r²SCAN+rVV10 run on In_n (n = 4) on bare rutile-phase TiO2(110), lowest flat-lying form (remark: depends on the slab's thickness) finished: min. d(In–In), intracluster = 3.16 Å, shortest distance to a surface O atom = 2.29 Å, Bader net charge on the supported cluster (positive = electron-deficient) = 2.99 e, ms of the cluster (Hirshfeld, net) = 0.0 μ_B, cluster–substrate binding energy excluding the relaxation of the detached cluster (positive = bound) = 6.61 eV
r²SCAN+rVV10 run on 5-atom indium cluster supported on monolayer PtSe2 in the 1T phase, lowest flat-lying form finished: min. d(In–In), intracluster = 3.06 Å, shortest distance to a surface Se atom = 2.79 Å, Bader net charge on the supported cluster (positive = electron-deficient) = 1.72 e, ms of the cluster (Hirshfeld, net) = 0.0 μ_B, cluster–substrate binding energy excluding the relaxation of the detached cluster (positive = bound) = 4.04 eV
r²SCAN+rVV10 run on In cluster with 6 atoms on Ag(111), lowest heaped or upright form finished: min. d(In–In), intracluster = 2.99 Å, shortest distance to a surface Ag atom = 2.79 Å, Bader net charge on the supported cluster (positive = electron-deficient) = 1.03 e, ms of the cluster (Hirshfeld, net) = 0.0 μ_B, cluster–substrate binding energy excluding the relaxation of the detached cluster (positive = bound) = 7.47 eV
r²SCAN+rVV10 run on 3-atom In cluster on TiN(111) terminated by a complete F layer at the positions of the next N layer, lowest heaped or upright form (remark: an idealized termination) finished: min. d(In–In), intracluster = 2.92 Å, shortest distance to a surface F atom = 2.95 Å, Bader net charge on the supported cluster (positive = electron-deficient) = 0.35 e, ms of the cluster (Hirshfeld, net) = 2.6 μ_B, cluster–substrate binding energy excluding the relaxation of the detached cluster (positive = bound) = 0.45 eV